{"formula": "Ru3CoCu6Al2", "sg": "Cm", "xc": "HSE06 hybrid DFT", "theoretical E_g [eV]": 0.00}
{"formula": "C5H5ClIP", "sg": "P21/m", "xc": "HSE06+D3(BJ)", "theoretical direct band gap [eV]": 3.856}
{"formula": "hcp Mg", "sg": "P63/mmc", "case": "+2% biaxial strain in the (0001) plane", "xc": "DFT-LDA", "remark": "doubtful: the k-mesh, or the interpolation on it, may be too coarse", "ΔE vs. the undeformed cell [meV/atom]": 4.043, "half-trace of the in-plane stress tensor (compression negative) [GPa]": 1.585}
{"formula": "CuAu-ordered CuInS2", "case": "+0.5% uniaxial strain along [110]", "xc": "GGA-PBEsol", "optical reflectivity at a wavelength of 589 nm [%]": 26.31, "refractive index n (λ = 589 nm)": 2.837, "absorption index k at 589 nm": 0.823, "refractive index n (λ = 193 nm)": 1.809, "absorption index k at 193 nm": 1.774, "measured": "unstrained CuInS2 (chalcopyrite, I-42d): refractive index = 2.6"}